Simulation summary

Calculations on amorphous Al53Si27Ba20 oxide with r2SCAN with HSE06's shift (remark: a learned potential made the glass) yield a calculated Tauc gap of 5.90 eV and a refractive index at 633 nm of 1.619.

Calculations on melt-quenched amorphous Ge₂₀Te₆₈Se₁₂ with r2SCAN with HSE06's shift (remark: a learned potential made the glass; this method failed a lab check: Tauc gap, between like materials) yield a calculated Tauc gap of 0.768 eV.

Calculations on melt-quenched amorphous 39.9Ta₂O₅–32.2TiO₂–28ZrO₂ (mol%) with r2SCAN with HSE06's shift (remark: a learned potential made the glass) yield a calculated Tauc gap of 4.37 eV and a refractive index at 633 nm of 2.211.

Calculations on melt-quenched amorphous 60HfO₂–40WO₃ (mol%) with r2SCAN with HSE06's shift (remark: a learned potential made the glass) yield a calculated Tauc gap of 4.12 eV and a refractive index at 633 nm of 2.003.